First-principles data

We ran r²SCAN on Ag₂CaPuS₄ (I-4m2, no. 119) and found that its Drude plasma frequency is 1.39 eV, its rms Fermi velocity ⟨v_F²⟩^(1/2) is 1.81 ×10⁵ m/s, its product of resistivity and mean free path is 74.5 ×10⁻¹⁶ Ω m², its plasma frequency along the direction where it is lowest is 0.16 eV, its largest intraband plasma frequency is 1.69 eV and its product of resistivity and electron mean free path along the most favourable axis is 50.8 ×10⁻¹⁶ Ω m². We ran r²SCAN on wurtzite GaN (P6₃mc, no. 186) and found that its mean Bader basin volume V_Bader of Ga is 9.2 Å3 and its mean Bader basin volume V_Bader of N is 13.5 Å3. When Gd5O4(TeO3)2Cl3 (C2/m) is calculated with r²SCAN, the average volume per atom is 17.4 Å^3/atom. We ran r²SCAN on Ga₆IrSc₂ (Cmmm, no. 65) and found that its reflectance at 450 nm is 48 %, its reflectance at 550 nm is 52 %, its reflectance at 633 nm is 54 % and its reflectance at 650 nm is 55 %. We ran r2SCAN+rVV10 shifted to the HSE06 gap on BiF₁₀Nb (P-1, no. 2) and found that its index of refraction at 23° to the b-axis for a wavelength of 589 nm is 1.58, its principal refractive index at 589 nm (4° from a) is 1.61 and its refractive index at 589 nm at 25° to the c axis is 1.65. When MgPd2Ga5 (Immm) is calculated with r²SCAN, the magnitude of C_Q(Pd) is 83.7 MHz and the highest Pd NQR frequency is 22.8 MHz. When CaMgSr (Pnma, no. 62) is calculated with r²SCAN, the principal component of the electric field gradient at the strontium site is 1.23 ×10²¹ V/m², the asymmetry parameter η of the Sr EFG tensor is 0.35, the magnitude of C_Q(Sr) is 9.06 MHz, the highest Sr NQR frequency is 1.49 MHz, the principal component of the electric field gradient at the calcium site is -0.04 ×10²¹ V/m² and the principal component of the electric field gradient at the magnesium site is -0.11 ×10²¹ V/m². When Fe₃GeMn₂ (I4₁/amd, no. 141) is calculated with r²SCAN, the ħω_p (intraband, unscreened) is 2.30 eV, the energy of the lowest plasmon mode is 17.71 eV, the plasmonic quality factor −ε_1/ε_2 at 633 nm is 0.10, the fraction of incident sunlight absorbed by an opaque specimen is 39 %, the VLT (10 nm film) is 17 % and the energy width ΔE of the hyperbolic window is 0.00 eV.